1. amorphous In-Zn oxide (In:Zn = 1:3), O atom (bonded to 1 In and 3 Zn at 1.91 to 2.08 Å), defect-free, quenched sample 3: HSE06 on r2SCAN geometries (remark: such values missed their lab check; a learned potential made the glass; the sign means little, as η is near 1) quadrupole coupling C_Q of ¹⁷O -1.89 MHz
2. clean strained Si(001)-(2×1), ε∥ = −1.5%, reaction Si2H6(g) → Si2H5* + H* (dissociative adsorption) at the two atoms of one dimer (bare Si and bare Si), 2.29 nm² supercell: r2SCAN+rVV10 Si-Si distance at the transition state (a bond that the reaction forms) 2.89 Å, H-Si distance at the transition state (a bond that the reaction forms) 1.62 Å, Si-H distance at the transition state (a bond that the reaction breaks) 1.70 Å, lower bound on the transition state's imaginary frequency 130 cm-1
3. the gas-phase ligand exchange TaCl5 + AlH(CH3)2 → TaHCl4 + Al(CH3)2Cl: PBE0-D3(BJ)//ωB97X-D3(BJ) (remark: not checked against measurements) reaction enthalpy at 298 K -51.2 kJ/mol
4. bare a-InGaZnO4, surface Zn atom (bonded to 3 O, and to O of the adsorbate; 1.6 Å below the adsorbate-free surface's top heavy atom) beside reacted HCOOH (split into CHO2 (on In and Zn) and H (on O)), coverage = 0.86/nm2: r2SCAN ΔSCF on r2SCAN+rVV10 geometries (remark: its lab check passed, but had no case like this; one small patch, and a learned potential made the glass; other products may be lower) core-level Zn 2p3/2 binding-energy shift (relative to the substrate's own line) 0.48 eV, initial-state part of the Zn 2p3/2 shift (relative to the substrate's own line) 0.22 eV, final-state (screening) part of the Zn 2p3/2 shift (relative to the substrate's own line) 0.26 eV
5. amorphous SiO2 with 4.1 OH/nm², reaction O-H* + Ta(NMe2)5 → O-Ta(NMe2)4* + HNMe2 (Ta(NMe2)5 = pentakis(dimethylamido)tantalum) at a full inhibitor layer of (dimethylamino)trimethylsilane (bound by SiMe3(NMe2) + H* → SiC3H9* + C2H7N; 2.8 per nm²), 10 Pa gas pressure, 1.45 nm² cell: transition-state theory on ωB97M-V//r2SCAN+rVV10 (remark: not checked against measurements; a higher saddle may lie on the way; one patch of a glass that a learned potential made; the slab has a lower form; with estimated vibrations) Arrhenius activation energy of the reaction from the adsorbed state (250 °C) 2.71 eV, log10 of the rate constant of the reaction from the adsorbed state in s⁻¹ (250 °C) -13.4, log10 of the reaction probability per collision (250 °C) -29.4
6. gaseous AlH2(SMe), name: dihydrido(methanethiolato)aluminium: binary-encounter-Bethe (BEB) theory on Hartree-Fock orbitals with an ωB97M-V threshold (remark: not checked against measurements) total electron-impact ionization cross section at 10 eV 0.113 Å², total electron-impact ionization cross section at 12 eV 0.698 Å², total electron-impact ionization cross section at 15 eV 2.17 Å², total electron-impact ionization cross section at 20 eV 4.84 Å², total electron-impact ionization cross section at 30 eV 8.18 Å², total electron-impact ionization cross section at 50 eV 10.4 Å²
7. Zn(C2H5)2F(a) + RuF4(a) → Ru(C2H5)F4(a) + Zn(C2H5)F(a) on a Ru(0001) surface: r2SCAN+rVV10//rev-vdW-DF2 (remark: this method puts whole depositions too far uphill) reaction energy (each species adsorbed separately) -0.15 eV
8. isolated slab with 6 metal-atom layers built from bulk ferroelectric Pca21 Hf0.5Zr0.5O2 in the (001) orientation, polar axis c, Hf and Zr in alternate planes, 1×2 cell, with 2 × (OH⁻ added on the positive face and H⁺ added on the negative face), doped with 2 Gd for Hf and 1 O vacancy per 53 Å² cell, dopants in the outermost cation layer at the polarization's positive face: r2SCAN+rVV10 (remark: not checked against measurements; includes a lasting rearrangement of the host) mean effective coordination number of Gd 6.0, mean bond length of Gd 2.326 Å, mean Bader charge of Gd 2.14 e, shortest distance from Gd to Gd 3.67 Å, shortest distance from Gd to O vacancy 1.89 Å, mean change in the bond vectors far from the dopants 0.01 Å